PBEsol gives Fe4 Mn3 [#12] (remark: without LO-TO splitting) a highest optical phonon frequency at Γ of 327 cm-1.
PBEsol predicts that Rh1 Ru4 Ti5(110) surface [#123] (film thickness 6.5 Å) has a surface formation energy of 2.66 J m-2.
PBEsol predicts that Ti substituting for Y (next to 3 Ca, 12 Mg and 1 Y) in CaMg8Y3 [P3m1] (1 in 9) has a substitution energy of 1.67 eV.
HSE06 gives Sn1 V1 W1(101) surface [#139] (film thickness 12.5 Å) a work function Φ of 3.84 eV.
HSE06 gives Ca2Ag [Pnma] a DOS within ~0.4 eV of E_F of 0.656 states/eV per atom.
PBEsol gives Co2 Ga3 Rh1 Zr3(10-10) surface [#189] (film thickness 18.0 Å) a DOS within ~0.2 eV of E_F of 0.725 states/eV per atom.
MACE-MPA-0 (machine-learned potential) gives Hf5 Rh4 Zn1(101) surface [#123] (film thickness 12.9 Å) a surface formation energy of 1.86 J m-2.
HSE06 predicts that Cr substituting for Mo in ZnMoO4 [P21/c] (1 in 4) has a substitution energy of 2.43 eV.